Calculated properties

Q: What does DFT-r2SCAN give for the (171) surface of Ti2Ga5 [No. 63]?
A: The work function is 4.14 eV.

Task: estimate the DFT-r2SCAN result for the (100) surface of Hf2ZrN4 [No. 227] (remark: may be polar).
Answer: surface energy per unit area 2.31 J m-2

Task: estimate the DFT-r2SCAN result for Sc3MgC4 [No. 71].
Answer: volumetric mass density 3.55 g/cc, energy above the lowest-energy combination of other phases 30 meV per atom, cohesive energy E_c 5.99 eV per atom and N(E_F) 0.24 per eV per atom

Q: What does the study of a defect (r²SCAN, against HSE06's band edges) give for interstitial Be in In4GeSe4 [Pa-3]?
A: The E_f(defect) at E_F = (E_V + E_C)/2 for the most favorable chemical potentials is 0.64 eV and the formation energy of the interstitial with the Fermi level at midgap, referenced to the pure element is 0.12 eV.

Q: What does r²SCAN+rVV10 give for Pb27CoSn8Te36 [No. 6]?
A: The atomic volume is 33.6 Å³ per atom.

Q: What does DFT-r2SCAN give for NiPd3 [I4/mmm]?
A: The formation energy is 0.02 eV per atom.

Task: estimate the DFT-r2SCAN result for La6InSi2 [No. 71].
Answer: incompressibility 42 GPa

Task: estimate the DFT-r2SCAN result for Ni7InAs2 [No. 139].
Answer: volumetric mass density 8.66 g/cc, energy above the lowest-energy combination of other phases 23 meV per atom, cohesive energy E_c 4.24 eV per atom and N(E_F) 0.53 per eV per atom